Rh5AgIn4 (space group No. 123) / PET-MAD-S 1.6 (machine-learned potential) / elastic tensor component C44: 83.62 GPa / Voigt-Reuss-Hill Poisson ratio ν_VRH: 0.322 / speed of sound (longitudinal, polycrystalline): 4.537 km/s / shear sound speed (polycrystalline): 2.326 km/s / θ_D from the mean sound velocity: 305.8 K
ZnIn2Se4 (space group No. 156) / PET-OMat-S+D3(BJ) (machine-learned potential) / elastic tensor component C44: 8.86 GPa / Voigt-Reuss-Hill Poisson ratio ν_VRH: 0.340
Rh3Ga2Al2 (space group No. 166) / PET-OMat-S (machine-learned potential) / elastic tensor component C44: 34.38 GPa / Voigt-Reuss-Hill Poisson ratio ν_VRH: 0.346 / speed of sound (longitudinal, polycrystalline): 5.225 km/s / shear sound speed (polycrystalline): 2.538 km/s / θ_D from the mean sound velocity: 343.3 K
Ba2Ag6In (space group No. 164) / HSE06 / elastic tensor component C44: 21.13 GPa / largest normal-mode wavenumber at the simulation cell's Brillouin-zone center: 117.4 cm⁻¹ / Voigt-Reuss-Hill Poisson ratio ν_VRH: 0.379 / speed of sound (longitudinal, polycrystalline): 2.776 km/s / shear sound speed (polycrystalline): 1.226 km/s / θ_D from the mean sound velocity: 139.6 K
Ca2Pt3Cu (space group No. 166) / SevenNet-0 (machine-learned potential) / elastic tensor component C44: 23.66 GPa / Voigt-Reuss-Hill Poisson ratio ν_VRH: 0.373 / speed of sound (longitudinal, polycrystalline): 3.918 km/s / shear sound speed (polycrystalline): 1.766 km/s / θ_D from the mean sound velocity: 223.7 K
Ta2VO6 (space group No. 162) / PET-OMat-S (machine-learned potential) / elastic tensor component C44: 59.73 GPa / Voigt-Reuss-Hill Poisson ratio ν_VRH: 0.263 / speed of sound (longitudinal, polycrystalline): 5.267 km/s / shear sound speed (polycrystalline): 2.985 km/s / θ_D from the mean sound velocity: 427.8 K
AgCuIn2S4 (space group No. 121) / PET-OMat-S (machine-learned potential) / elastic tensor component C44: 26.81 GPa / Voigt-Reuss-Hill Poisson ratio ν_VRH: 0.354 / speed of sound (longitudinal, polycrystalline): 4.241 km/s / shear sound speed (polycrystalline): 2.018 km/s / θ_D from the mean sound velocity: 236.5 K
Mn3Ni (space group I4/mmm) / PET-OMat-S (machine-learned potential) / elastic tensor component C44: 123.3 GPa / Voigt-Reuss-Hill Poisson ratio ν_VRH: 0.203 / speed of sound (longitudinal, polycrystalline): 5.114 km/s / shear sound speed (polycrystalline): 3.122 km/s / θ_D from the mean sound velocity: 455.4 K